DFT results

Within r2SCAN+rVV10, the band of the twist of NH2 bonded to Mo and Si (mixed with the wag of NH2 bonded to Mo and Si; one mode per cell) at the reacting site after the step Mo(CO)6 → Mo(CO)5* + CO on β-Si₃N₄(0001) surface terminated with 6.0 NH₂ and 6.0 NH per nm² (simulation cell of 1.5 nm²) (remark: such values missed their lab check in r2SCAN+rVV10; the product may have lower forms) is found to have a harmonic wavenumber of 1086 cm⁻¹.
The band of the bend of CH bonded to two C (mixed with the C-C stretch of CH bonded to two C; the highest in wavenumber of 6 such; one mode per cell) at the reacting site after the step O-H* + SiPh(OMe)3 → O-SiPh(OMe)2* + MeOH on amorphous SiO₂ surface carrying 4.1 × 10¹⁴ OH/cm² (simulation cell of 1.5 nm²) was studied in PBEsol (remark: such values missed their lab check in r2SCAN+rVV10; one small patch, and a learned potential made the glass; the product may have lower forms), where its harmonic wavenumber equals 1464 cm⁻¹.
Within r2SCAN+rVV10, the band of the Ge-H stretch of GeH bonded to Ge and two Si (one mode per cell) at the reacting site after the step GeH4(g) → GeH3* + H* (at the two atoms of one dimer (bare Ge and bare Ge)) on H/Si(001)-(2×1) (fully covered apart from the reacting sites) (simulation cell of 2.4 nm²) (remark: the product may have lower forms) is found to have a harmonic wavenumber of 2063 cm⁻¹, a Morse-corrected vibrational frequency of 1982 cm⁻¹ and a harmonic frequency of the deuterated isotopologue (D replacing H) of 1469 cm⁻¹.
Within rev-vdW-DF2, the band of the bend of OH bonded to two Al (mixed with the bend of OH bonded to two Al and Hf; the lower in wavenumber of 2 such; one mode per cell) at the reacting site after the step O-H* + HfCl4 → O-HfCl3* + HCl on hydroxylated α-Al₂O₃(0001) (15.3 bridging OH/nm²) (simulation cell of 1.4 nm²) (remark: such values missed their lab check in r2SCAN+rVV10; the product may have lower forms) is found to have a harmonic wavenumber of 828 cm⁻¹.
Within r2SCAN+rVV10, the band of the bend of OH bonded to two Hf (the 3rd highest in wavenumber of 4 such; one mode per cell) at the reacting site after the step O-H* + WF6 → O-WF5* + HF on hydroxylated (1̄11)-oriented monoclinic HfO₂ surface with 2.3 × 10¹⁴ terminal and 2.3 × 10¹⁴ bridging OH per cm² (simulation cell of 1.3 nm²) (remark: such values missed their lab check in r2SCAN+rVV10; the product may have lower forms; less sure, as it couples to atoms that were held) is found to have a harmonic wavenumber of 725 cm⁻¹ and a harmonic frequency of the deuterated isotopologue (D replacing H) of 539 cm⁻¹.
The band of the O-H stretch of weakly hydrogen-bonded OH bonded to Al (the higher in wavenumber of 2 such; one mode per cell) on AlN(0001) with OH and H₂O coadsorbed in a 3:1 ratio and occupying all top-layer Al sites (simulation cell of 1.0 nm²) was studied in r2SCAN+rVV10 (remark: the slab has an unscreened polarization field; noisy force constants), where its harmonic wavenumber equals 3810 cm⁻¹ and its harmonic frequency of the deuterated isotopologue (D replacing H) equals 2772 cm⁻¹.